Formula  System  Functional  Remark  Result
bare ruthenium(0001)  inhibitor layer of butanoic acid (bound by nPrCOOH → C4H7O2* + ½ H2), surface cell area 1.57 nm²  RPBE//r²SCAN+rVV10  r2SCAN+rVV10 missed its lab check on layers' densities and losses  reaction energy per added molecule from 4.4 to 5.1 per nm² 0.55 eV; reaction energy per added molecule from 5.1 to 5.7 per nm² 0.59 eV; reaction energy per added molecule from 5.7 to 6.3 per nm² 2.85 eV; reaction energy per added molecule from 6.3 to 7 per nm² 3.26 eV
amorphous HfO₂ surface with an OH density of 6.7 nm⁻²  inhibitor layer of butylamine (bound by BuNH2 + OH* → C4H10N* + H2O), surface cell area 1.19 nm²  ωB97M-V//r²SCAN+rVV10  r2SCAN+rVV10 missed its lab check on layers' densities and losses; one patch of a glass that a learned potential made  reaction energy per added molecule from 0 to 0.8 per nm² 0.29 eV; reaction energy per added molecule from 0.8 to 1.7 per nm² 0.32 eV; reaction energy per added molecule from 1.7 to 2.5 per nm² 0.22 eV; reaction energy per added molecule from 2.5 to 3.3 per nm² 0.36 eV
bare tungsten(110)  inhibitor layer of methanesulfonic acid (bound by MeSO3H → CH3SO3* + ½ H2), surface cell area 1.48 nm²  r²SCAN+rVV10  this method missed its lab check on layers' densities and losses  reaction energy per added molecule from 0 to 0.7 per nm² -2.69 eV; reaction energy per added molecule from 0.7 to 1.3 per nm² -2.71 eV; reaction energy per added molecule from 1.3 to 2 per nm² -2.62 eV; reaction energy per added molecule from 2 to 2.7 per nm² -2.67 eV; reaction energy per added molecule from 2.7 to 3.4 per nm² -2.84 eV; reaction energy per added molecule from 3.4 to 4 per nm² -2.82 eV
bare Cu(111)  inhibitor layer of N,N-dimethylaniline (bound by PhNMe2 → C8H10N* + ½ H2), 1.48 nm² cell  rev-vdW-DF2//r²SCAN+rVV10  r2SCAN+rVV10 missed its lab check on layers' densities and losses; the full layer is unfavourable at 200 °C and 100 Pa; this layer may not form  reaction energy per added molecule from 1.3 to 2 per nm² 0.02 eV; reaction energy per added molecule from 2 to 2.7 per nm² 0.32 eV
clean TiN(100)  inhibitor layer of butylphosphonic acid (bound by BuPO3H2 → PC4H10O3* + ½ H2), surface cell area 1.78 nm²  RPBE//r²SCAN+rVV10  r2SCAN+rVV10 missed its lab check on layers' densities and losses; its electronic state is in doubt  reaction energy per added molecule from 3.9 to 4.5 per nm² -0.33 eV; reaction energy per added molecule from 4.5 to 5 per nm² 0.56 eV; reaction energy per added molecule from 5 to 5.6 per nm² 0.44 eV; reaction energy per added molecule from 5.6 to 6.2 per nm² 10.88 eV
amorphous Al2O3 with 7.2 OH per nm²  inhibitor layer of aniline (bound by aniline + OH* → C6H6N* + H2O), 1.11 nm² cell  HSE06-D3(BJ)//r²SCAN+rVV10  r2SCAN+rVV10 missed its lab check on layers' densities and losses; one patch of a glass that a learned potential made; the full layer is unfavourable at 200 °C and 100 Pa; the slab has a lower form  reaction energy per added molecule from 3.6 to 4.5 per nm² 0.44 eV; reaction energy per added molecule from 4.5 to 5.4 per nm² 1.77 eV
bare Au(111)  ordered monolayer of the alkyne C20H38 (R-C≡CH → RCC* + ½ H2, R = octadecyl)  BEEF-vdW on rev-vdW-DF2 geometries  not checked against measurements; without the herringbone reconstruction; a small difference, which magnifies errors  ΔE_rxn per additional molecule for a coverage change from 3.92 to 4.58 nm⁻² (exothermic if negative) -1.3 eV; ΔE_rxn per additional molecule for a coverage change from 4.58 to 5.49 nm⁻² (exothermic if negative) -0.5 eV
methylated amorphous SiO₂ with 2.8 Si-CH₃/nm² and 1.4 OH/nm² (model of SiOCH)  inhibitor layer of butylphosphonic acid (bound by BuPO3H2 + OH* → PC4H10O3* + H2O), surface cell area 1.45 nm²  rev-vdW-DF2//r²SCAN+rVV10  r2SCAN+rVV10 missed its lab check on layers' densities and losses; another form might fill its gaps; one patch of a glass that a learned potential made; the slab may have a lower form  reaction energy per added molecule from 0 to 0.7 per nm² -0.48 eV; reaction energy per added molecule from 0.7 to 1.4 per nm² 0.34 eV
pristine anatase TiO₂(101)  ordered monolayer of the sulfonic acid C6H6O3S (R-SO3H → RSO3* + H*, R = phenyl, H* on a surface anion)  BEEF-vdW on rev-vdW-DF2 geometries  not checked against measurements; a small difference, which magnifies errors  ΔE_rxn per additional molecule for a coverage change from 2.58 to 3.45 nm⁻² (exothermic if negative) -1.5 eV; ΔE_rxn per additional molecule for a coverage change from 3.45 to 5.17 nm⁻² (exothermic if negative) 1.0 eV
a-Si₃N₄ slab terminated by NH₂ (4.3 nm⁻²) and NH (4.3 nm⁻²)  inhibitor layer of butanethiol (bound by BuSH + NH2* → C4H9S* + NH3), surface cell area 1.16 nm²  rev-vdW-DF2//r²SCAN+rVV10  r2SCAN+rVV10 missed its lab check on layers' densities and losses; one patch of a glass that a learned potential made; the slab has a lower form; this layer may not form  reaction energy per added molecule from 0 to 0.9 per nm² -0.37 eV; reaction energy per added molecule from 0.9 to 1.7 per nm² -0.38 eV; reaction energy per added molecule from 1.7 to 2.6 per nm² -0.41 eV; reaction energy per added molecule from 2.6 to 3.4 per nm² 0.04 eV
clean Cu₂O(111) surface  ordered monolayer of C6H6O (R-OH → RO* + H*, R = phenyl, H* on a surface anion)  BEEF-vdW on rev-vdW-DF2 geometries  not checked against measurements; a non-stoichiometric surface may be more stable; a small difference, which magnifies errors; at one density or more, not every molecule is bonded to the surface; at one density or more, protons moved, so the layer isn't quite the equation's product; at one density or more, includes a rearrangement of the surface  ΔE_rxn per additional molecule for a coverage change from 3.23 to 4.84 nm⁻² (exothermic if negative) -0.4 eV
amorphous WO₃ with an OH density of 4.1 nm⁻², as a model of native W oxide  inhibitor layer of acetic acid (bound by AcOH + OH* → C2H3O2* + H2O), surface cell area 1.46 nm²  r²SCAN+rVV10  this method missed its lab check on layers' densities and losses; one patch of a glass that a learned potential made  reaction energy per added molecule from 0 to 0.7 per nm² -0.18 eV; reaction energy per added molecule from 0.7 to 1.4 per nm² 0.02 eV; reaction energy per added molecule from 1.4 to 2 per nm² 0.05 eV; reaction energy per added molecule from 2 to 2.7 per nm² 0.17 eV
hydroxylated m-ZrO₂(1̄11), bridging OH coverage 4.5 nm⁻²  inhibitor layer of butanethiol (bound by BuSH + OH* → C4H9S* + H2O), surface cell area 1.33 nm²  r²SCAN+rVV10  this method missed its lab check on layers' densities and losses  reaction energy per added molecule from 0 to 0.8 per nm² -0.37 eV; reaction energy per added molecule from 0.8 to 1.5 per nm² -0.34 eV; reaction energy per added molecule from 1.5 to 2.3 per nm² -0.37 eV; reaction energy per added molecule from 2.3 to 3 per nm² 0.09 eV; reaction energy per added molecule from 3 to 3.8 per nm² 0.24 eV
(0001) face of bare cobalt  ordered monolayer of the alcohol C8H18O (R-OH → RO* + ½ H2, R = octyl)  optB88-vdW on rev-vdW-DF2 geometries  not checked against measurements; a small difference, which magnifies errors  ΔE_rxn per additional molecule for a coverage change from 3.81 to 4.76 nm⁻² (exothermic if negative) -1.4 eV; ΔE_rxn per additional molecule for a coverage change from 4.76 to 5.44 nm⁻² (exothermic if negative) -0.7 eV
bare molybdenum(110)  inhibitor layer of C6H6 (bound by C6H6 → C6H5* + ½ H2), surface cell area 1.54 nm²  optB88-vdW//r²SCAN+rVV10  r2SCAN+rVV10 missed its lab check on layers' densities and losses  reaction energy per added molecule from 0 to 0.7 per nm² -1.65 eV; reaction energy per added molecule from 0.7 to 1.3 per nm² -1.45 eV; reaction energy per added molecule from 1.3 to 2 per nm² -1.43 eV; reaction energy per added molecule from 2 to 2.6 per nm² -1.08 eV; reaction energy per added molecule from 2.6 to 3.3 per nm² 0.78 eV
Si(100) (2×1) reconstructed surface with every dimer atom capped by one H  inhibitor layer of acetylacetone (enol) (bound by Hacac + H* → C5H7O2* + H2), surface cell area 1.18 nm²  rev-vdW-DF2//r²SCAN+rVV10  r2SCAN+rVV10 missed its lab check on layers' densities and losses; this layer may not form  reaction energy per added molecule from 0 to 0.8 per nm² -0.41 eV; reaction energy per added molecule from 0.8 to 1.7 per nm² -0.39 eV; reaction energy per added molecule from 1.7 to 2.5 per nm² -0.25 eV; reaction energy per added molecule from 2.5 to 3.4 per nm² -0.19 eV; reaction energy per added molecule from 3.4 to 4.2 per nm² 0.77 eV
(110) face of bare tantalum  ordered monolayer of the thiol C12H26S (R-SH → RS* + ½ H2, R = dodecyl)  BEEF-vdW on rev-vdW-DF2 geometries  not checked against measurements; a small difference, which magnifies errors  ΔE_rxn per additional molecule for a coverage change from 3.72 to 4.35 nm⁻² (exothermic if negative) -3.4 eV; ΔE_rxn per additional molecule for a coverage change from 4.35 to 5.21 nm⁻² (exothermic if negative) -1.3 eV